First-principles data

FeCo4 [P-3m1], (10-10) surface, 8.5 Å film by PET-OMat-S (machine-learned potential) => surface energy 2.28 J/m²